formula, symmetry, system, functional, remark, result
substrate-free film with 12 layers of cations cut parallel to (010) from a theta-phase Al₂O₃ crystal (C2/m), -, "indexing cell: 11.8 × 2.9 × 5.6 Å, adsorbates: none", r2SCAN+rVV10, this method missed its lab check, bulk-referenced out-of-plane strain between cation planes 7 and 8 (labeled from the higher-vacuum-level side) 0.3 %; bulk-referenced out-of-plane strain between cation planes 8 and 9 (labeled from the higher-vacuum-level side) -0.1 %; bulk-referenced out-of-plane strain between cation planes 9 and 10 (labeled from the higher-vacuum-level side) 0.6 %; bulk-referenced out-of-plane strain between cation planes 10 and 11 (labeled from the higher-vacuum-level side) 0.0 %; bulk-referenced out-of-plane strain between cation planes 11 and 12 (labeled from the higher-vacuum-level side) 0.3 %
Mo, Im-3m, germanium at a substitutional site (Ge_Mo), RPBE + defect scattering theory, -, Δρ0/c in the dilute limit 6.37 μΩ cm per at.%